Relaxed structures from a DFT study of As on Si's site at the Frank partial of vacancy type in Si (Fd-3m)

They can include metastable forms and reference structures, such as a clean host or a free molecule. Learned potentials proposed many of the starting structures, and made any amorphous part.

The defect in the dipole's cell (AsSi615, charge +1), relaxed in r2SCAN:
616
Lattice="21.269 -20.057 -2.2998 19.0102 20.057 1.6686 0 0 15.3992" pbc="T T T"
Si 31.864 -7.046 -0.557
Si 34.042 -6.044 -0.589
Si 34.053 -3.65 -0.615
Si 29.593 -3.134 -0.613
Si 36.287 -2.788 -0.623
Si 23.002 -13.382 -0.361
Si 23.031 -11.029 -0.366
Si 29.717 -10.59 -0.448
Si 25.259 -10.156 -0.394
Si 25.292 -7.795 -0.395
Si 20.735 -7.301 -0.357
Si 27.481 -6.787 -0.432
Si 20.724 -4.994 -0.353
Si 27.512 -4.407 -0.421
Si 22.925 -4.22 -0.363
Si 18.588 -1.137 -0.366
Si 18.445 -17.277 -0.339
Si 20.718 -16.523 -0.347
Si 20.746 -14.172 -0.341
Si 16.189 -13.324 -0.303
Si 16.2 -10.962 -0.295
Si 18.482 -10.343 -0.329
Si 18.496 -8.025 -0.336
Si 14.018 -6.885 -0.294
Si 14.032 -4.55 -0.329
Si 16.338 -4.172 -0.344
Si 22.746 -1.942 -0.294
Si 11.761 -9.72 -0.196
Si 11.729 -7.331 -0.164
Si 24.854 -1.122 -0.221
Si 7.361 -6.056 -0.085
Si 24.844 1.141 -0.134
Si 7.394 -3.637 -0.043
Si 9.662 -2.887 -0.048
Si 2.823 -0.381 0.042
Si 27.116 1.39 0.035
Si 7.313 0.44 0.129
Si 9.548 -0.347 0.241
Si 30.738 0.364 1.078
Si 32.972 -0.427 1.192
Si 30.738 -3.881 1.318
Si 32.918 -2.864 1.307
Si 13.174 -1.368 1.277
Si 39.708 -0.379 1.303
Si 37.462 0.396 1.279
Si 30.724 -6.313 1.37
Si 15.452 -1.138 1.434
Si 30.625 2.902 1.367
Si 32.894 3.653 1.365
Si 32.924 6.072 1.406
Si 26.373 -13.252 1.537
Si 26.401 -10.875 1.525
Si 28.58 -9.874 1.484
Si 28.618 -7.484 1.478
Si 24.125 -7.137 1.539
Si 26.31 -3.863 1.533
Si 15.424 1.127 1.531
Si 28.557 7.347 1.485
Si 28.524 9.736 1.517
Si 21.867 -17.286 1.575
Si 24.124 -16.487 1.568
Si 17.323 -14.124 1.613
Si 24.146 -14.124 1.56
Si 19.601 -13.422 1.589
Si 19.626 -11.083 1.59
Si 21.88 -10.315 1.564
Si 15.109 -10.1 1.638
Si 21.898 -7.982 1.563
Si 15.104 -7.755 1.626
Si 17.394 -7.246 1.592
Si 17.412 -4.948 1.582
Si 24.12 -4.809 1.552
Si 19.631 -4.231 1.576
Si 12.964 -3.657 1.594
Si 19.594 -1.926 1.569
Si 21.738 -1.158 1.624
Si 17.531 1.951 1.605
Si 26.257 4.569 1.645
Si 26.267 6.905 1.615
Si 21.802 10.36 1.65
Si 24.084 10.979 1.615
Si 24.097 13.341 1.624
Si 12.835 -10.653 1.711
Si 26.071 -1.57 1.706
Si 21.66 1.138 1.688
Si 23.786 1.937 1.722
Si 17.353 4.23 1.68
Si 23.951 4.205 1.672
Si 12.772 4.425 1.739
Si 19.551 5.01 1.669
Si 19.546 7.316 1.677
Si 14.991 7.81 1.714
Si 21.785 8.041 1.655
Si 15.025 10.17 1.714
Si 17.253 11.044 1.685
Si 17.284 13.396 1.681
Si 19.539 14.187 1.661
Si 19.568 16.537 1.668
Si 21.841 17.292 1.66
Si 8.415 -7 1.823
Si 10.659 -6.373 1.786
Si 10.661 -3.953 1.835
Si 12.802 6.803 1.753
Si 10.567 10.605 1.767
Si 3.98 -3.552 1.91
Si 6.25 -2.803 1.899
Si 3.998 2.802 1.943
Si 10.692 3.149 1.932
Si 6.233 3.663 1.935
Si 6.244 6.059 1.909
Si 8.421 7.061 1.877
Si 6.198 -0.389 2.029
Si 27.689 0.128 2.008
Si 3.962 0.408 1.979
Si 10.565 0.682 2.222
Si 29.725 -0.665 2.953
Si 12.602 -0.119 3.144
Si 34.088 0.405 3.141
Si 34.053 -3.65 3.236
Si 29.593 -3.135 3.238
Si 36.287 -2.788 3.227
Si 36.324 -0.394 3.192
Si 31.865 -7.046 3.293
Si 34.042 -6.045 3.261
Si 34.037 2.819 3.272
Si 36.307 3.569 3.261
Si 29.628 3.961 3.338
Si 31.869 7.014 3.347
Si 29.717 -10.59 3.402
Si 27.483 -6.792 3.416
Si 27.515 -4.414 3.429
Si 16.445 -1.903 3.38
Si 29.623 6.386 3.385
Si 18.445 -17.277 3.511
Si 20.718 -16.523 3.503
Si 20.746 -14.172 3.509
Si 23.002 -13.382 3.488
Si 16.19 -13.323 3.547
Si 23.031 -11.03 3.484
Si 18.484 -10.34 3.52
Si 25.26 -10.157 3.455
Si 18.498 -8.021 3.513
Si 25.292 -7.797 3.455
Si 20.739 -7.295 3.493
Si 20.727 -4.987 3.498
Si 14.032 -4.55 3.52
Si 16.337 -4.173 3.506
Si 22.932 -4.212 3.489
Si 18.586 -1.138 3.485
Si 18.528 1.162 3.536
Si 14.217 1.585 3.451
Si 25.178 7.772 3.544
Si 25.175 10.117 3.532
Si 27.448 10.668 3.46
Si 16.202 -10.96 3.555
Si 14.017 -6.885 3.556
Si 22.735 -1.929 3.561
Si 24.865 -1.156 3.639
Si 20.666 1.944 3.602
Si 27.318 3.685 3.578
Si 13.971 3.871 3.639
Si 20.641 4.249 3.593
Si 16.159 4.823 3.615
Si 22.857 4.969 3.589
Si 16.158 7.15 3.631
Si 22.888 7.267 3.578
Si 18.384 7.998 3.606
Si 18.404 10.33 3.606
Si 13.884 10.889 3.645
Si 20.658 11.099 3.58
Si 13.912 13.266 3.633
Si 20.685 13.438 3.582
Si 16.139 14.138 3.61
Si 22.962 14.141 3.557
Si 16.161 16.501 3.602
Si 18.419 17.3 3.595
Si 11.761 -9.72 3.654
Si 11.728 -7.331 3.685
As 24.807 1.162 3.722
Si 11.667 7.498 3.691
Si 11.705 9.888 3.686
Si 7.361 -6.055 3.765
Si 7.394 -3.636 3.806
Si 9.662 -2.887 3.802
Si 9.561 6.328 3.8
Si 2.824 -0.381 3.892
Si 0.577 0.393 3.868
Si 27.144 1.384 3.875
Si 7.367 2.877 3.863
Si 9.548 3.896 3.851
Si 7.313 0.44 3.979
Si 9.548 -0.347 4.09
Si 30.742 0.368 4.933
Si 32.976 -0.425 5.041
Si 13.174 -1.368 5.127
Si 37.462 0.396 5.129
Si 30.724 -6.314 5.219
Si 30.738 -3.882 5.169
Si 32.918 -2.863 5.157
Si 39.708 -0.379 5.153
Si 30.628 2.906 5.224
Si 32.898 3.655 5.215
Si 28.58 -9.874 5.334
Si 28.618 -7.484 5.328
Si 15.452 -1.138 5.285
Si 32.925 6.073 5.256
Si 28.557 7.348 5.336
Si 21.867 -17.286 5.425
Si 24.124 -16.487 5.418
Si 24.146 -14.124 5.41
Si 19.601 -13.422 5.438
Si 26.373 -13.252 5.386
Si 19.626 -11.083 5.44
Si 26.4 -10.875 5.374
Si 21.88 -10.315 5.413
Si 21.897 -7.982 5.413
Si 17.396 -7.244 5.441
Si 24.124 -7.138 5.387
Si 17.414 -4.947 5.432
Si 24.12 -4.81 5.406
Si 19.632 -4.229 5.427
Si 26.309 -3.862 5.374
Si 12.964 -3.657 5.444
Si 19.596 -1.924 5.419
Si 15.424 1.127 5.382
Si 28.524 9.737 5.367
Si 17.323 -14.124 5.463
Si 15.111 -10.098 5.488
Si 15.106 -7.753 5.475
Si 21.74 -1.156 5.491
Si 21.672 1.141 5.529
Si 17.53 1.951 5.459
Si 17.353 4.23 5.53
Si 23.95 4.206 5.508
Si 26.256 4.57 5.507
Si 19.552 5.01 5.524
Si 26.268 6.905 5.463
Si 19.546 7.316 5.527
Si 21.785 8.041 5.507
Si 21.802 10.359 5.5
Si 17.253 11.044 5.536
Si 24.084 10.979 5.466
Si 24.097 13.341 5.474
Si 17.284 13.396 5.532
Si 19.539 14.187 5.512
Si 19.568 16.537 5.518
Si 21.841 17.292 5.51
Si 12.838 -10.649 5.561
Si 10.659 -6.373 5.636
Si 26.069 -1.571 5.579
Si 12.772 4.425 5.589
Si 12.802 6.803 5.603
Si 14.991 7.81 5.564
Si 15.025 10.17 5.565
Si 10.568 10.605 5.617
Si 8.415 -7.001 5.673
Si 10.661 -3.953 5.685
Si 6.25 -2.803 5.748
Si 23.796 1.943 5.678
Si 8.421 7.061 5.727
Si 3.98 -3.552 5.76
Si 3.962 0.408 5.829
Si 3.998 2.802 5.793
Si 10.692 3.149 5.782
Si 6.233 3.663 5.784
Si 6.244 6.058 5.759
Si 6.198 -0.389 5.879
Si 27.684 0.13 5.878
Si 10.565 0.682 6.072
Si 29.725 -0.669 6.797
Si 36.324 -0.394 7.042
Si 12.602 -0.119 6.994
Si 34.088 0.405 6.992
Si 31.865 -7.046 7.143
Si 34.042 -6.044 7.11
Si 34.053 -3.649 7.086
Si 29.592 -3.137 7.087
Si 36.287 -2.787 7.077
Si 34.037 2.819 7.123
Si 36.307 3.569 7.111
Si 16.447 -1.902 7.23
Si 29.629 3.973 7.188
Si 29.628 6.392 7.236
Si 31.872 7.019 7.198
Si 23.001 -13.382 7.338
Si 23.031 -11.029 7.334
Si 29.717 -10.59 7.252
Si 25.259 -10.156 7.304
Si 25.291 -7.796 7.305
Si 20.735 -7.3 7.343
Si 27.48 -6.787 7.263
Si 20.724 -4.994 7.349
Si 27.509 -4.407 7.279
Si 22.925 -4.22 7.341
Si 18.589 -1.137 7.336
Si 14.218 1.585 7.302
Si 27.448 10.667 7.31
Si 18.445 -17.277 7.361
Si 20.718 -16.523 7.353
Si 20.746 -14.172 7.358
Si 16.189 -13.323 7.397
Si 16.201 -10.961 7.405
Si 18.483 -10.343 7.37
Si 18.496 -8.024 7.363
Si 14.018 -6.884 7.406
Si 14.033 -4.549 7.37
Si 16.338 -4.172 7.356
Si 22.744 -1.942 7.418
Si 18.539 1.162 7.384
Si 27.326 3.678 7.431
Si 20.648 4.245 7.443
Si 22.866 4.96 7.443
Si 22.891 7.26 7.426
Si 25.179 7.771 7.396
Si 25.175 10.116 7.382
Si 20.658 11.099 7.43
Si 20.686 13.438 7.432
Si 22.962 14.14 7.407
Si 18.419 17.3 7.445
Si 11.762 -9.718 7.504
Si 11.729 -7.33 7.535
Si 24.85 -1.12 7.493
Si 20.681 1.94 7.455
Si 13.971 3.871 7.489
Si 16.16 4.823 7.466
Si 16.158 7.15 7.481
Si 11.667 7.498 7.541
Si 18.384 7.997 7.457
Si 11.705 9.888 7.536
Si 18.405 10.33 7.456
Si 13.884 10.889 7.495
Si 13.912 13.266 7.483
Si 16.139 14.138 7.46
Si 16.161 16.501 7.452
Si 7.361 -6.056 7.614
Si 24.843 1.144 7.588
Si 7.394 -3.637 7.656
Si 9.662 -2.887 7.652
Si 2.823 -0.381 7.742
Si 0.577 0.393 7.718
Si 27.118 1.389 7.742
Si 7.368 2.877 7.713
Si 9.548 3.896 7.701
Si 9.561 6.328 7.651
Si 7.313 0.44 7.829
Si 9.548 -0.347 7.941
Si 30.738 0.366 8.782
Si 32.972 -0.426 8.89
Si 30.737 -3.881 9.019
Si 32.918 -2.863 9.007
Si 13.175 -1.368 8.976
Si 39.708 -0.379 9.003
Si 37.462 0.396 8.979
Si 30.723 -6.313 9.068
Si 15.453 -1.138 9.134
Si 30.625 2.905 9.071
Si 32.894 3.655 9.065
Si 32.925 6.073 9.106
Si 26.373 -13.252 9.236
Si 26.4 -10.875 9.224
Si 28.579 -9.872 9.182
Si 28.617 -7.481 9.177
Si 24.124 -7.137 9.238
Si 26.31 -3.857 9.23
Si 15.429 1.127 9.23
Si 28.557 7.35 9.186
Si 28.525 9.738 9.217
Si 21.867 -17.286 9.275
Si 24.124 -16.487 9.268
Si 17.323 -14.125 9.313
Si 24.146 -14.124 9.26
Si 19.6 -13.423 9.288
Si 19.626 -11.084 9.29
Si 21.88 -10.315 9.264
Si 15.111 -10.098 9.338
Si 21.897 -7.983 9.263
Si 15.106 -7.753 9.325
Si 17.395 -7.245 9.291
Si 17.414 -4.947 9.282
Si 24.122 -4.81 9.255
Si 19.632 -4.229 9.277
Si 12.965 -3.657 9.294
Si 19.6 -1.923 9.27
Si 21.741 -1.151 9.336
Si 17.537 1.95 9.306
Si 26.269 6.903 9.315
Si 21.803 10.356 9.348
Si 24.084 10.978 9.315
Si 24.097 13.34 9.323
Si 12.838 -10.649 9.41
Si 26.069 -1.571 9.419
Si 21.694 1.148 9.386
Si 17.356 4.229 9.38
Si 23.949 4.189 9.366
Si 12.773 4.425 9.439
Si 26.253 4.569 9.352
Si 19.555 5.007 9.373
Si 19.548 7.314 9.376
Si 14.992 7.81 9.414
Si 21.787 8.037 9.356
Si 15.025 10.17 9.414
Si 17.253 11.044 9.386
Si 17.284 13.396 9.382
Si 19.539 14.186 9.362
Si 19.568 16.537 9.368
Si 21.841 17.291 9.36
Si 8.415 -7 9.523
Si 10.659 -6.372 9.485
Si 10.661 -3.952 9.535
Si 23.832 1.92 9.485
Si 12.802 6.803 9.453
Si 10.567 10.605 9.467
Si 3.98 -3.553 9.609
Si 6.25 -2.803 9.598
Si 3.998 2.802 9.643
Si 10.692 3.149 9.633
Si 6.233 3.663 9.634
Si 6.243 6.059 9.609
Si 8.421 7.061 9.577
Si 6.198 -0.389 9.728
Si 27.685 0.132 9.724
Si 3.961 0.408 9.679
Si 10.566 0.682 9.922
Si 29.721 -0.668 10.648
Si 12.604 -0.118 10.844
Si 34.087 0.405 10.841
Si 34.052 -3.649 10.935
Si 29.592 -3.135 10.937
Si 36.287 -2.787 10.926
Si 36.323 -0.394 10.891
Si 31.864 -7.046 10.992
Si 34.041 -6.044 10.96
Si 34.036 2.819 10.972
Si 36.306 3.568 10.961
Si 29.627 3.972 11.036
Si 31.872 7.019 11.047
Si 29.716 -10.588 11.102
Si 27.481 -6.789 11.115
Si 27.512 -4.411 11.129
Si 16.447 -1.903 11.08
Si 29.628 6.391 11.085
Si 18.444 -17.277 11.21
Si 20.718 -16.523 11.202
Si 20.746 -14.172 11.208
Si 23.001 -13.382 11.188
Si 16.189 -13.324 11.246
Si 23.031 -11.03 11.184
Si 18.482 -10.343 11.22
Si 25.259 -10.156 11.155
Si 18.496 -8.025 11.213
Si 25.292 -7.796 11.155
Si 20.735 -7.3 11.192
Si 20.725 -4.994 11.198
Si 14.033 -4.55 11.22
Si 16.338 -4.172 11.206
Si 22.925 -4.217 11.189
Si 18.588 -1.137 11.185
Si 18.539 1.162 11.235
Si 14.221 1.585 11.15
Si 25.179 7.771 11.244
Si 25.176 10.116 11.232
Si 27.449 10.668 11.16
Si 16.201 -10.962 11.254
Si 14.018 -6.884 11.256
Si 22.749 -1.939 11.261
Si 24.855 -1.113 11.337
Si 20.68 1.937 11.3
Si 27.324 3.675 11.276
Si 13.973 3.87 11.339
Si 20.65 4.242 11.293
Si 16.161 4.822 11.315
Si 22.867 4.962 11.289
Si 16.159 7.149 11.331
Si 22.89 7.26 11.278
Si 18.385 7.996 11.306
Si 18.405 10.329 11.305
Si 13.884 10.89 11.345
Si 20.659 11.096 11.279
Si 13.912 13.266 11.333
Si 20.686 13.436 11.281
Si 16.139 14.138 11.309
Si 22.962 14.14 11.257
Si 16.161 16.501 11.302
Si 18.419 17.3 11.295
Si 11.762 -9.719 11.353
Si 11.729 -7.33 11.385
Si 24.835 1.152 11.428
Si 11.667 7.498 11.39
Si 11.704 9.888 11.385
Si 7.361 -6.056 11.464
Si 7.394 -3.637 11.506
Si 9.662 -2.887 11.502
Si 9.561 6.328 11.5
Si 2.823 -0.381 11.592
Si 0.576 0.394 11.567
Si 27.111 1.386 11.589
Si 7.367 2.877 11.562
Si 9.548 3.896 11.551
Si 7.313 0.44 11.679
Si 9.548 -0.348 11.79
Si 30.738 0.365 12.629
Si 32.972 -0.426 12.74
Si 13.175 -1.368 12.826
Si 37.46 0.396 12.828
Si 30.723 -6.313 12.919
Si 30.738 -3.882 12.868
Si 32.918 -2.863 12.857
Si 39.707 -0.379 12.853
Si 30.625 2.904 12.918
Si 32.893 3.654 12.914
Si 28.579 -9.872 13.034
Si 28.617 -7.481 13.028
Si 15.452 -1.138 12.984
Si 32.925 6.073 12.955
Si 28.557 7.349 13.034
Si 21.867 -17.286 13.125
Si 24.124 -16.487 13.118
Si 24.146 -14.123 13.11
Si 19.6 -13.423 13.138
Si 26.373 -13.252 13.086
Si 19.625 -11.084 13.14
Si 26.4 -10.875 13.074
Si 21.88 -10.315 13.113
Si 21.897 -7.983 13.112
Si 17.395 -7.245 13.141
Si 24.124 -7.137 13.087
Si 17.414 -4.947 13.131
Si 24.122 -4.81 13.102
Si 19.632 -4.229 13.125
Si 26.311 -3.859 13.077
Si 12.964 -3.657 13.143
Si 19.6 -1.924 13.118
Si 15.427 1.127 13.081
Si 28.525 9.737 13.066
Si 17.323 -14.125 13.163
Si 15.11 -10.098 13.187
Si 15.106 -7.754 13.175
Si 21.742 -1.151 13.179
Si 21.693 1.148 13.232
Si 17.534 1.951 13.155
Si 17.356 4.229 13.23
Si 23.948 4.189 13.213
Si 26.252 4.569 13.197
Si 19.555 5.007 13.22
Si 26.268 6.903 13.163
Si 19.548 7.314 13.227
Si 21.787 8.037 13.206
Si 21.803 10.357 13.2
Si 17.253 11.044 13.235
Si 24.084 10.978 13.165
Si 24.097 13.34 13.174
Si 17.284 13.396 13.231
Si 19.539 14.186 13.211
Si 19.568 16.537 13.217
Si 21.841 17.292 13.21
Si 12.837 -10.65 13.26
Si 10.659 -6.373 13.335
Si 26.07 -1.572 13.262
Si 23.831 1.92 13.33
Si 12.773 4.425 13.288
Si 12.802 6.803 13.303
Si 14.992 7.81 13.263
Si 15.025 10.17 13.264
Si 10.567 10.605 13.316
Si 8.415 -7.001 13.373
Si 10.661 -3.953 13.385
Si 6.25 -2.803 13.448
Si 8.42 7.062 13.426
Si 3.98 -3.552 13.459
Si 3.962 0.408 13.528
Si 3.998 2.802 13.493
Si 10.692 3.149 13.482
Si 6.233 3.664 13.484
Si 6.243 6.059 13.458
Si 6.198 -0.389 13.578
Si 27.685 0.132 13.569
Si 10.565 0.682 13.772
Si 29.721 -0.668 14.496
Si 36.323 -0.394 14.742
Si 12.602 -0.119 14.693
Si 34.086 0.404 14.691
Si 34.036 2.818 14.821
Si 36.306 3.568 14.811
Si 16.446 -1.903 14.93
Si 29.629 3.972 14.884
Si 29.628 6.391 14.934
Si 31.872 7.018 14.897
Si 14.218 1.585 15
Si 27.448 10.667 15.009
Si 18.534 1.162 15.085
Si 20.675 1.94 15.141
Si 27.326 3.678 15.121
Si 20.648 4.245 15.144
Si 22.866 4.96 15.135
Si 22.89 7.26 15.129
Si 25.178 7.77 15.093
Si 25.175 10.116 15.082
Si 20.658 11.099 15.129
Si 20.685 13.438 15.131
Si 22.962 14.14 15.107
Si 18.418 17.3 15.145
Si 13.971 3.871 15.188
Si 16.159 4.823 15.164
Si 16.158 7.15 15.181
Si 11.667 7.498 15.24
Si 18.384 7.997 15.155
Si 11.704 9.888 15.235
Si 18.404 10.33 15.155
Si 13.884 10.89 15.194
Si 13.912 13.266 15.182
Si 16.139 14.138 15.159
Si 16.161 16.501 15.151
Si 9.561 6.329 15.35
Si 0.577 0.393 15.417
Si 7.367 2.877 15.412
Si 9.548 3.897 15.4
